a-GaF3, reaction Ga(acac)* + F* + Hacac(g) → Ga(acac)2* + HF(g) at a top Ga atom (originally bonded to 5 F), A = 1.39 nm² per surface cell by ωB97M-V//r²SCAN+rVV10 (remark: not checked against measurements; a state may be metastable; one site of one small amorphous model) → reaction energy for uptake of the ligand -0.38 eV
pristine CaO(100) surface, reaction Ca* + Hhfac(g) → Ca(hfac)* + H* (on O) at a top Ca atom (originally bonded to 5 O), A = 1.37 nm² per surface cell by r²SCAN+rVV10 (remark: not checked against measurements) → reaction energy for uptake of the ligand -3.15 eV
fluorinated m-HfO2(-111) with 18.3 F/nm², reaction Hf* + F* + C2H6(g) → Hf(C2H5)* + HF(g) at a top Hf atom (originally bonded to already come out onto the surface, 6.3 Å from its site, and has 6 F), rebuilt surface, 1.31 nm² simulation cell by HSE06-D3(BJ)//r²SCAN+rVV10 (remark: not checked against measurements; the surface has many rebuilt forms, and lower ones may exist; the surface is metastable, as it has a lower form) → reaction energy for uptake of the ligand 2.25 eV
pristine β-Ga2O3(010), reaction Ga(OCH3)* + CH3OH(g) → Ga(OCH3)2* + H* (on O) at a top Ga atom (originally bonded to 3 O), A = 1.37 nm² per surface cell by HSE06-D3(BJ)//r²SCAN+rVV10 (remark: not checked against measurements; the surface is metastable, as it has a lower form) → reaction energy for uptake of the ligand -2.69 eV
bare α-Al2O3(0001), reaction Al* + HCOOH(g) → Al(HCOO)* + H* (on O) at a top Al atom (originally bonded to 3 O), 1.37 nm² cell by rev-vdW-DF2//r²SCAN+rVV10 (remark: not checked against measurements) → reaction energy for uptake of the ligand -2.30 eV
Cu(111) with an adatom, reaction Cu(Me2amd)* + H(Me2amd)(g) → Cu(Me2amd)2* + 0.5 H2(g) (Me2amd = N,N'-dimethylacetamidinate) at the added Cu atom (originally bonded to 3 Cu), 1.37 nm² cell by rev-vdW-DF2//r²SCAN+rVV10 (remark: not checked against measurements) → reaction energy for uptake of the ligand -1.13 eV
(001) SnF4, reaction Sn* + NH3(g) → Sn(NH3)* at a top Sn atom (originally bonded to 6 F), A = 1.65 nm² per surface cell by rev-vdW-DF2//r²SCAN+rVV10 (remark: not checked against measurements) → reaction energy for uptake of the ligand -1.62 eV
LaF3(0001), reaction La(hfac)* + F* + Hhfac(g) → La(hfac)2* + HF(g) at a top La atom (originally bonded to 9 F), 1.33 nm² cell by r²SCAN+rVV10 (remark: not checked against measurements; a state may be metastable) → reaction energy for uptake of the ligand -0.32 eV
(01-12) InF3, reaction In* + F* + HBr(g) → InBr* + HF(g) at a top In atom (originally bonded to 6 F), A = 1.17 nm² per surface cell by rev-vdW-DF2//r²SCAN+rVV10 (remark: not checked against measurements) → reaction energy for uptake of the ligand -0.54 eV
(100) AgCl, reaction Ag* + SMe2(g) → Ag(SMe2)* at a top Ag atom (originally bonded to 4 Cl), A = 1.81 nm² per surface cell by RPBE//r²SCAN+rVV10 (remark: not checked against measurements; the whole slab distorted, so it may not be the real surface) → reaction energy for uptake of the ligand -0.06 eV
a-AlOF, reaction Al* + F* + H2(g) → AlH* + HF(g) at a top Al atom (originally bonded to 4 F and 2 O), rebuilt surface, 1.39 nm² simulation cell by RPBE//r²SCAN+rVV10 (remark: not checked against measurements; one site of one small amorphous model) → reaction energy for uptake of the ligand 1.71 eV
fluorinated bixbyite Y2O3(111) with 3.1 F/nm², reaction Y* + F* + SiCl4(g) → YCl* + SiFCl3(g) at a top Y atom (originally bonded to 3 O and 3 F), A = 1.94 nm² per surface cell by ωB97M-V//r²SCAN+rVV10 (remark: not checked against measurements) → reaction energy for uptake of the ligand -0.54 eV
(10-14) CoCl2, reaction Co* + Cl* + HCOOH(g) → Co(HCOO)* + HCl(g) at a top Co atom (originally bonded to 5 Cl), A = 1.49 nm² per surface cell by ωB97M-V//r²SCAN+rVV10 (remark: not checked against measurements) → reaction energy for uptake of the ligand 0.18 eV
fluorine-terminated rutile SnO2(110) at 9.3 F nm⁻², reaction Sn(acac)3* + F* + Sn(acac)2(g) → Sn(acac)4* + SnF(acac)(g) at a top Sn atom (originally bonded to 5 O and 1 F), A = 1.29 nm² per surface cell by rev-vdW-DF2//r²SCAN+rVV10 (remark: not checked against measurements; a state may be metastable; crowded by its periodic images; sensitive to the slab's thickness) → reaction energy for uptake of the ligand 0.69 eV
bare NiO(100), reaction Ni(CH3COO)* + CH3COOH(g) → Ni(CH3COO)2* + H* (on O) at a top Ni atom (originally bonded to 5 O), 1.38 nm² cell by ωB97M-V//r²SCAN+rVV10 (remark: not checked against measurements) → reaction energy for uptake of the ligand -0.80 eV
(-111) surface of β-ZrF4, reaction Zr(hfac)3* + F* + Hhfac(g) → Zr(hfac)4* + HF(g) at a top Zr atom (originally bonded to 6 F), A = 1.80 nm² per surface cell by rev-vdW-DF2//r²SCAN+rVV10 (remark: not checked against measurements; a state may be metastable; crowded by its periodic images) → reaction energy for uptake of the ligand 0.71 eV